hydroxylated (0001) surface of α-Al2O3 with a bridging OH coverage of 15.3 per nm², ordered monolayer of the aminosilane C15H35NSi (O-H* + R-SiMe2(NMe2) → O-SiMe2R* + HNMe2, R = undecyl), 2.04 molecules per nm², 2 per cell by BEEF-vdW on rev-vdW-DF2 geometries (remark: not checked against measurements) -> monolayer formation energy per molecule from the uncoated substrate and the vapor (negative values favorable) -0.65 eV
Be2CaGe2 [P4/nmm, #129], r2SCAN structure by r2SCAN + spin-orbit coupling + Boltzmann transport with a constant mean free path (remark: the same calculation in r2SCAN missed its lab check; so anisotropic that a polycrystal's value can lie far from the mean) -> ordinary R_H (B ∥ a, B → 0, 295 K) 6.13 ×10⁻¹⁰ m³/C, low-field ordinary R_H (295 K, H ∥ c) 2.06 ×10⁻¹⁰ m³/C, direction-averaged ordinary low-field Hall coefficient R_H at 295 K (negative for electrons) 4.77 ×10⁻¹⁰ m³/C
dissociation AlH2(Me-amd)* → AlH2* + Me-amd* on the Al/Rh-terminated RhAl(110) surface, Me-amd: N,N'-dimethylacetamidinate by harmonic transition-state theory on r2SCAN+rVV10//rev-vdW-DF2 (remark: the same calculation in rev-vdW-DF2 missed its lab check on barriers; only an estimate, as no saddle converged; further bonds break past the saddle) -> log₁₀ of the forward rate constant k_f (s⁻¹) at 200 °C -10.2, log₁₀ of the forward rate constant k_f (s⁻¹) at 300 °C -6.4, log₁₀ of the forward rate constant k_f (s⁻¹) at 400 °C -3.7, log10 of the site-normalized backward rate constant in s⁻¹ at unit coverages, 300 °C 4.6, log10 of the reactive sticking coefficient at 300 °C 0.0
clean Ru(0001) surface, reaction [C6H15O3Si]* + Ru(dmbd)(CO)3 → [C6H15O3Si]Ru(dmbd)(CO)2* + CO (Ru(dmbd)(CO)3 = tricarbonyl(2,3-dimethylbutadiene)ruthenium) at a full inhibitor layer of trimethoxy(propyl)silane (bound by Si(nPr)(OMe)3 → SiC6H15O3* + ½ H2; 1.9 per nm²), 1.57 nm² cell, gas at 10 Pa by transition-state theory on optB88-vdW//r2SCAN+rVV10 (remark: not checked against measurements; with estimated vibrations) -> base-10 logarithm of the unimolecular rate constant from the adsorbed state in s⁻¹ at 250 °C -3.7
ceria (CeO2) [Fm-3m], Ti on Ce's site by HSE06 (remark: this method missed its lab check on levels) -> ZPL energy for electron capture by the +3 charge state 2.45 eV, structural relaxation energy after a defect of charge +3 captures an electron 1.06 eV, average vibrational quantum for electron capture by a centre of charge +3 92 meV, Huang–Rhys factor (lower bound) for electron capture in the +3 charge state 11.4, classical NMP barrier (e⁻ capture, initial charge state +3) 0.46 eV, luminescence band maximum for radiative capture of an electron by the defect with charge +3 1.39 eV
wurtzite AlN with Sc on 25% of the cation sites, (0001) film at 0% biaxial strain, one quasi-random Al36Sc12N48 cell, uniform polarization reversal through the layered hexagonal structure by GGA-PBEsol (remark: not checked against measurements) -> ferroelectric switching energy barrier 240.2 meV per formula unit, end-point energy difference of the switching path (final minus initial) at fixed dopant arrangement 3.4 meV per formula unit
In-Ga-Zn oxide (amorphous, 1:1:4 metal atomic ratio), Zn atom (bonded to 4 O; 3.88 Å from the defect) at interstitial H (charge -1; as a hydroxyl; nearest metals In at 2.4 Å, Zn at 2.5 Å, In at 2.6 Å, Zn at 2.6 Å and Ga at 3.5 Å) by r²SCAN (remark: not checked against measurements; a learned potential made the glass; it may ionize in a larger cell; metals trap two of the electrons, and in HSE06 such forms are almost never as stable as charge +1; without the cell's charged background, about 0.2 eV higher per unit of positive charge; with the core hole its sign may differ) -> initial-state ΔBE(Zn 1s) vs. the Zn mean in the defect-free film -0.38 eV, initial-state Zn 1s core-level binding energy shift relative to the same atom in the defect-free structure -0.22 eV
gas-phase reaction SnH3(iBu) → SnH2 + isobutane by ωB97M(2)//PBE0-D3(BJ) (remark: not checked against measurements) -> ΔH_298K for the reaction 57.1 kJ/mol
polar orthorhombic zirconium(IV) oxide, gold replacing zirconium (Au_{Zr}) by HSE06 -> emission bandwidth at 300 K for hole capture by a center of charge -2 0.71 eV
electron-impact ion-pair formation from gas-phase CH2ClBr giving CHClBr⁺ and H⁻ by CCSD(T)//ωB97X-D3(BJ) (remark: not checked against measurements) -> reaction threshold energy from thermochemistry at 0 K 11.55 eV
atomic F adsorbed on bare NiSi(010), in the setting Pnma, whose b is the shortest axis, coverage 0.89 per nm² by r2SCAN+rVV10 (remark: the thin slab distorts; the surface is metastable, as it has a lower form) -> distortion energy of the surface on adsorption 0.06 eV, adsorbate-surface interaction energy relative to the deformed fragments -5.63 eV, E_ads,nl (nonlocal dispersion part of the adsorption energy) -0.06 eV, adsorption ΔZPE 0.06 eV, maximum adsorbate vibrational wavenumber (harmonic approximation) 836 cm⁻¹
In-Ga-Zn oxide (amorphous, 1:2:1 metal atomic ratio), O atom (bonded to 1 In and 2 Ga; 3.61 Å from the defect) at interstitial H (charge +1; as a hydroxyl; nearest metals Ga at 2.4 Å, Zn at 2.7 Å, In at 2.7 Å, Ga at 2.8 Å and In at 3.0 Å) by LAK on r2SCAN geometries (remark: such values missed their lab check; a learned potential made the glass) -> C_Q(¹⁷O) 5.59 MHz